Calculated properties

Crystal, Space group, System, Functional, Remark, Result
CaRhSn₂, -, "(001) film, t ≈ 15 Å, outermost Sn atoms replaced with Pb", SCAN+rVV10, -, DOS within ~0.2 eV of E_F 0.458 states/eV per atom
orthorhombic BaSrGe₃, Cmcm, "(100) slab, 9.7 Å thick", r2SCAN, -, DOS within ~0.2 eV of E_F 0.452 states/eV per atom
rhombohedral Bi₂AsTe, R-3m, "(10-10) slab, 3.9 Å thick", LDA, doubtful, DOS within ~0.2 eV of E_F 0.519 states/eV per atom
B19 TiPd, -, "(100) slab, 13.6 Å thick", TASK, -, DOS within ~0.2 eV of E_F 1.020 states/eV per atom
Mn3N2, -, "(101) film, about 11 Å thick, with Cd for the outermost Mn", PBEsol, doubtful, DOS within ~0.2 eV of E_F 0.644 states/eV per atom
tetragonal MgSc₃Fe₂, P4/mmm, "(110) slab, 8.8 Å thick", HSE06, -, DOS within ~0.2 eV of E_F 0.495 states/eV per atom; DOS spin polarization near E_F 14.47 %; largest local magnetic moment (spin contribution) 3.070 μB
orthorhombic Ti₂VSi₆, C222, -, PBEsol, -, "DOS within ~0.2 eV of E_F 0.342 states/eV per atom; polycrystalline shear modulus in the Voigt-Reuss-Hill approximation 140.4 GPa; modulus of elasticity (Hill average) 327.9 GPa; polycrystalline Poisson's ratio ν (Hill average) 0.168; longitudinal wave velocity of the polycrystalline aggregate 8.982 km/s; speed of sound (shear waves, polycrystal) 5.673 km/s"
tetragonal CaRh₂GeP, I4mm, "(100) slab, 6.0 Å thick", r2SCAN, doubtful, DOS within ~0.2 eV of E_F 0.464 states/eV per atom
hexagonal ZrTi₅, P-62m, -, BEEF-vdW, -, DOS within ~0.2 eV of E_F 1.191 states/eV per atom
ZrIr2Zn, Fm-3m, "(110) surface, 8.9 Å film", rev-vdW-DF2, -, DOS within ~0.2 eV of E_F 0.453 states/eV per atom
monoclinic Sr₂ZnGeN, P2₁/m, "(010) slab, 7.5 Å thick", r2SCAN, -, DOS within ~0.2 eV of E_F 0.692 states/eV per atom
trigonal In₃AlN₃P, P3m1, -, vdW-DF2, -, DOS within ~0.2 eV of E_F 0.099 states/eV per atom
tetragonal Sc₃BC₃, P4/mmm, -, LDA, -, DOS within ~0.2 eV of E_F 0.304 states/eV per atom
cubic potassium hexabromoiridate(IV) (K₂IrBr₆), Fm-3m, "(111) slab, 5.9 Å thick", HISS+SOC, -, DOS within ~0.2 eV of E_F 0.559 states/eV per atom
CsCl-type VRu, -, "(110) slab, 10.5 Å thick", WC, -, DOS within ~0.2 eV of E_F 1.220 states/eV per atom
RuIrCu, P4/nmm, "(100) surface, 10.7 Å film", HSE06, -, DOS within ~0.2 eV of E_F 0.673 states/eV per atom
trigonal Ti₃TaAl₂C₂, P3m1, "(11-20) slab, 6.1 Å thick", r2SCAN, -, DOS within ~0.2 eV of E_F 0.554 states/eV per atom
Mg₃Sc₃Pd₂Au, -, "(10-10) film, ~12 Å thick, indexed on the ordered crystal's axes", PBEsol, -, DOS within ~0.2 eV of E_F 0.877 states/eV per atom
rhombohedral Li₂BaMg₂Si₂, R-3m, -, PBEsol, -, DOS within ~0.2 eV of E_F 0.136 states/eV per atom
orthorhombic Ru₃GaAl₂, Cmmm, "(010) slab, 12.6 Å thick", r2SCAN, -, DOS within ~0.2 eV of E_F 0.917 states/eV per atom
Ru2PtNiAl4, R-3m, "(11-20) surface, 8.4 Å film", PBEsol, doubtful, DOS within ~0.2 eV of E_F 0.462 states/eV per atom
orthorhombic Ti₃Ge, Cmcm, -, HSE06, -, DOS within ~0.2 eV of E_F 0.441 states/eV per atom
monoclinic FePt₂Ni₆, C2/m, -, LDA, -, DOS within ~0.2 eV of E_F 1.270 states/eV per atom; DOS spin polarization near E_F -49.99 %; largest local magnetic moment (spin contribution) 2.754 μB
Cr8N, P42/mnm, "(100) surface, 12.4 Å film", HSE12, -, DOS within ~0.2 eV of E_F 0.443 states/eV per atom